We ran r2SCAN+rVV10 on a gain peak (mostly the O-H stretch of OH bonded to Si) in the infrared difference spectrum (after less before, reacting groups only, field normal to the surface, 20 cm-1 line width) of the step Ru(chd)(CO)3 → Ru(chd)(CO)2* + CO (chd = 1,3-cyclohexadiene) on α-cristobalite SiO2(101) with 4.9 single silanols per nm² (1.6 nm² cell) (remark: such values missed their lab check in r2SCAN+rVV10; the product may have lower forms) and found that its vibrational frequency in the harmonic approximation is 3816 cm-1.

When Zn2SnO4 (P4122), with 12.5% of Zn replaced by W (3.1 × 10^21 cm^-3) (periodic array of neutral dopants, site beside 6 O, at the undoped r2SCAN lattice, site symmetry 2, no spin-orbit coupling) is calculated with HSE06 on r2SCAN geometries (remark: not checked against measurements; the valence band edge is ill-defined), the ΔE_VBM (doped − undoped, lowest sublevel, maj. spin) is -0.202 eV, the spectral weight of the lowest level of the split valence band edge (majority spin) is 24 %, the ΔE on doping, 2nd-lowest split VBM level (majority spin) is -0.153 eV, the host VBM character of the second-lowest VBM-derived majority-spin level is 24 %, the ΔE of the third-lowest VBM-derived level on doping, majority spin is 0.017 eV and the percentage spectral weight of the third-lowest split VBM level, majority-spin channel is 23 %.

We ran r2SCAN on r2SCAN+rVV10 geometries on a C atom (in C2H7Si; bonded to 3 H and Si; one of 2 alike) of reacted SiHMe3 (split into C2H7Si (on N and Si) and CH3 (on Si)) on β-Si3N4 (0001) surface without adsorbates (coverage 0.67 per nm²) (remark: the surface is metastable, as it has a lower form; other products may be lower) and found that its Bader charge on C in the ground state is -0.81 e, its Bader charge on C in the core-hole state, including the charge of the hole is -1.43 e, its gain in QTAIM electron population of the adsorbate due to the core hole (exaggerates the charge transfer) is 0.17 and its initial-state ΔBE(C 1s) range across like atoms (max − min) is 0.23 eV.

When vacancy-assisted beryllium migration in ZrSi2 (space group #63) (on Si's site, paired with a vacancy of Si, axes c < a < b) is calculated with RPBE on r2SCAN geometries (remark: the same calculation in r2SCAN missed its lab check), the activation energy of diffusion at a fixed vacancy concentration is 1.46 eV.

We ran transition-state theory on rev-vdW-DF2 with r2SCAN+rVV10's prefactor on a single Sb adatom on bare CoSi2(111), ending in a Si-Co-Si trilayer (remark: the same calculation in r2SCAN+rVV10 missed its lab check on barriers) and found that its single-path hopping rate in the most favorable direction at 25 °C is 1000 s⁻¹, its single-path hopping rate in the most favorable direction at 100 °C is 74000 s⁻¹, its single-path hopping rate in the most favorable direction at 250 °C is 1e+07 s⁻¹ and its single-path hopping rate in the most favorable direction at 400 °C is 1.5e+08 s⁻¹.

We ran HSE06-D3//r2SCAN+rVV10 on BuSH adsorbed on bare monoclinic HfO2(-111) (coverage 0.76 per nm², intact) (remark: not checked against measurements) and found that its adsorption energy (negative if bound) is -1.45 eV.

When manganese at an interstitial site in zinc-blende GaAs (space group #216) (charge +2, 5 unpaired electrons, no free-carrier scattering, 1e20 defects/cm³, 300 K, relaxation-time approximation) is calculated with PBEsol (partly with r2SCAN force constants) + T-matrix and Boltzmann transport (remark: the same calculation in r2SCAN missed its lab check on dopants that give free carriers; the defect's scattering is probably a little low; leaves out scattering by the defect's spin or reorientation), the phonon frequency at 50% thermal conductivity accumulation is 1.4 THz and the cutoff phonon mean free path for 50% accumulation of κ_lat is 260 nm.

When a Ga atom (bonded to 5 O; 2.45 Å from the defect) at interstitial H (charge -1; as a hydroxyl; nearest metals Ga at 2.4 Å, Ga at 2.5 Å, Ga at 2.7 Å, Ga at 2.7 Å and Ga at 2.8 Å) in amorphous-phase Ga2O3 is calculated with r2SCAN (remark: not checked against measurements; a learned potential made the glass; metals trap two of the electrons; without the cell's charged background, about 0.2 eV higher per unit of positive charge; with the core hole its sign may differ), the Ga 1s binding energy shift in the initial-state approximation, relative to the Ga mean in the pristine film is -0.23 eV and the initial-state ΔBE(Ga 1s) vs. the same atom without the defect is -0.21 eV.

When a parallel bilayer of CdI2-type ZnBr2 on ZrSe2 sliding from AbC AbC to AbC BcA stacking (sites lettered from the bottom, anions in capitals, strained to a common lattice) is calculated with LDA (remark: not checked against measurements; rough, as the gap is nearly or fully closed), the change in the potential step ΔV = V(vacuum above) − V(vacuum below) is -82.8 mV, the out-of-plane 2D switchable polarisation (magnitude of ΔPz/2) is 0.366 pC/m, the sliding activation energy out of AbC AbC stacking is 22.94 meV per unit cell, the sliding barrier per area out of AbC AbC stacking is 1.950 meV Å⁻², the sliding barrier out of AbC BcA stacking is 5.04 meV per unit cell and the peak shear stress τ_max, sliding from the AbC AbC stacking is 388 MPa.

When polar orthorhombic (Pca21) Hf0.5Zr0.5O2 with La on 12.5% of the cation sites and Mo on 6.25% of the cation sites (stress-free, one quasi-random Hf13Zr13La4Mo2O64 cell, single domain, axis 1 the long one and 3 along the polarization as counted from fluorite) is calculated with r2SCAN+rVV10 (remark: not checked against measurements), the piezoelectric modulus e33 is -1.90 C/m², the piezoelectric modulus e31 is -2.20 C/m², the piezoelectric modulus e32 is -1.37 C/m², the piezoelectric modulus e15 is -0.18 C/m² and the piezoelectric modulus e24 is 0.71 C/m².

When FE ZrO2(001) (Pca2_1) between Si-terminated WSi2(001) plates with no voltage across them (8 cation planes thick, tetragonal WSi2 strained to fit the film, abrupt single-domain model, polarization counted from cubic fluorite, polarized from bottom to top, with one O moved from the film's outermost layer into the electrode at the top interface, one per 53 Å², neutral cell) is calculated with PBEsol with a finer k-mesh on r2SCAN+rVV10 geometries (remark: the same calculation in r2SCAN+rVV10 missed its lab check), the net energy of relocating that O atom into the electrode is 3.68 eV.

When boron at an interstitial site in Ni2Al3 (space group #164) (B takes a site of Ni and pushes that atom out, under 1 bar each of B2H6 and H2, if no compound forms) is calculated with RPBE on rescaled r2SCAN geometries (remark: not checked against measurements; the lowest interstitial has a host atom off its site, which may take a high barrier to reach; in the undisturbed crystal it would dissolve less, bind to vacancies more strongly and perhaps move faster; beyond the dilute limit, so only a formal value), the log₁₀ ceq (dissolved B atoms per host atom, T = 800 °C) is -1.5.

We ran r2SCAN on carbon on the silicon site neighboring hydrogen at an interstitial site in 3C-SiC (space group #216) (3C polytype, charge +1, C3v symmetry, local vibrational mode: the highest of 4, mainly a stretch of C-H) and found that its proportion of the vibrational mode's kinetic energy localised on the hydrogen of the defect is 0.93, its kinetic energy fraction of the mode localized on a C neighbor at 1.09 Å from the defect H is 0.06 and its vibration angle of the defect's H atom from a ⟨111⟩ direction is 0 °.

We ran LC-ωPBE-D3(BJ)/SMD//B3LYP-D4 on OH⁻ attack on a SnF3-OSn(OH)3 cluster representing SnO2 with Sn–O bond rupture in aqueous medium (3 further explicit waters, etchant at 1 mol/L, hydrolysis) (remark: this method missed its lab check; the metal has fewer neighbors than in many solids, so may react far more easily than its film; the metal may hold too few waters; ωB97M-V's barriers on metals are below measured ones; forms with a further bridge, which can be much lower, were left out) and found that its overall free-energy barrier ΔG‡ (25 °C, largest climb from the reactants or any earlier minimum) is 73.2 kJ/mol and its log₁₀(k_TST/s⁻¹) per bond (25 °C, [etchant] = 1 M) is 0.0.

We ran r2SCAN+rVV10 on Ge(111), H-capped at every top Ge atom, with Cl in place of 0.8 H per nm² (1.25 nm² cell) and found that its q_Cl from Bader charge analysis, averaged over added Cl with 1 Ge in the first coordination shell is -0.58 e and its mean Cl-Ge bond length for added Cl bonded to 1 Ge is 2.201 Å.

When a C atom (bonded to 2 H and 2 C) of intact adsorbed Si(nPr)(OMe)3 on ZrO2(-111) (monoclinic, hydroxylated, bridging OH at 4.5 nm⁻²) (coverage 0.75 per nm²) is calculated with r2SCAN ΔSCF on r2SCAN+rVV10 geometries (remark: not checked against measurements; a bond of the surface opens), the core-level C 1s binding-energy shift (relative to C bonded to 2 H and 2 C in gaseous Si(nPr)(OMe)3) is -0.39 eV, the initial-state part of the C 1s shift (relative to C bonded to 2 H and 2 C in gaseous Si(nPr)(OMe)3) is 0.60 eV and the final-state (screening) part of the C 1s shift (relative to C bonded to 2 H and 2 C in gaseous Si(nPr)(OMe)3) is -0.99 eV.

When an O atom (bonded to 2 In and 1 Ga at 1.89 to 2.15 Å) in non-crystalline In–Ga–Zn oxide with [In]:[Ga]:[Zn] = 3:2:1 (defect-free, quenched sample 8) is calculated with HSE06 on r2SCAN geometries (remark: such values missed their lab check; a learned potential made the glass), the ¹⁷O quadrupolar coupling constant C_Q is 4.63 MHz.

We ran PBEsol on a nitrogen dopant on an oxygen site neighboring an oxygen vacancy defect in θ-Al2O3 (space group #12) (in the lowest form on its migration path) (remark: a rival form or path lies close; not checked against measurements) and found that its ΔV_rel (q = -1, EF = EV) is 1.6 Å³ and its relaxation volume in charge state -1 with the Fermi level at the conduction band minimum is -5.6 Å³.

We ran optB88-vdW//rev-vdW-DF2 on the reaction 5 Ti(CH3)Cl3(g) + 18 SiH3N(CH3)2(g) → Ti5Si3(s) + 18 CH3NCH2(g) + 15 SiH3Cl(g) + 11 H2(g) + 5 CH4(g) (remark: this method missed its lab check, putting depositions too far uphill) and found that its reaction energy (electronic) is 24.27 eV, its thermodynamic driving force as ΔG of reaction at 200 °C, each gas at 1 bar is 5.38 eV, its thermodynamic driving force as ΔG of reaction at 300 °C, each gas at 1 bar is 2.08 eV and its thermodynamic driving force as ΔG of reaction at 400 °C, each gas at 1 bar is -1.25 eV.

When one Si atom on suspended 1H-WSe2 monolayer with a closest-spaced top–bottom pair of Se vacancies (at the transition state for passing through) is calculated with r2SCAN+rVV10 (remark: bonds of the sheet break open), the maximum guest harmonic frequency in the rigid-sheet approximation is 477 cm-1, the guest harmonic frequency ω (mode 2 in descending order, sheet held rigid) is 473 cm-1 and the 3rd highest harmonic frequency of the guest with the sheet frozen, imaginary given as negative is -267 cm-1.

We ran ωB97M-V/C-PCM//B3LYP-D4 on W–O bond scission in WO2(OH)-OWO2OH, a molecular model of WO3, via acidic hydrolysis with H3O⁺ in water (4 further explicit waters, etchant at 1 mol/L, hydrolysis) (remark: this method missed its lab check; the vibrations don't confirm a saddle; includes the metal's uptake of water; the metal may hold too few waters; forms with a further bridge, which can be much lower, were left out) and found that its transition-state Gibbs energy with respect to the separated reactants (W–O scission, 25 °C) is -14.2 kJ/mol.

We ran r2SCAN on an O atom (bonded to 3 Ga; 2.63 Å from the defect) at an O vacancy with one H 3.6 Å away (charge -1; as H on metal; the missing O was bonded to 2 Ga and 1 Zn; the metals nearest to the vacant site are Ga at 1.5 Å, Ga at 1.6 Å, Zn at 2.1 Å, Ga at 3.2 Å and Ga at 3.2 Å) in amorphous Ga-Zn oxide (Ga:Zn = 2:1) (remark: not checked against measurements; a learned potential made the glass; metals trap two of the electrons; includes a lasting rearrangement of the glass; without the cell's charged background, about 0.2 eV higher per unit of positive charge; with the core hole its sign may differ) and found that its O 1s binding energy shift in the initial-state approximation, relative to the O mean in the pristine film is 0.30 eV and its initial-state ΔBE(O 1s) vs. the same atom without the defect is -0.06 eV.

We ran G0W0@ωB97X-D3(BJ)//ωB97X-D3(BJ) on gaseous SiF3I (name: trifluoroiodosilane) and found that its EB of occupied level 1 (numbered from the HOMO, degenerate levels grouped) is 11.0 eV, its EB of occupied level 2 (numbered from the HOMO, degenerate levels grouped) is 13.3 eV, its EB of occupied level 3 (numbered from the HOMO, degenerate levels grouped) is 16.0 eV, its EB of occupied level 4 (numbered from the HOMO, degenerate levels grouped) is 16.5 eV, its EB of occupied level 5 (numbered from the HOMO, degenerate levels grouped) is 17.2 eV and its EB of occupied level 6 (numbered from the HOMO, degenerate levels grouped) is 17.8 eV.

When one impact of a neutral 50 eV Ar atom on isolated graphene monolayer (incident at 55° from the normal, on a line that passes 1.92 Å from C at the top and 1.27 Å from C at the top, slab at 0 K, depths below the host's highest atom, negative above it) is calculated with r2SCAN molecular dynamics (remark: one trajectory, not a mean), the ΔE_pot at 126 fs is 11.38 eV.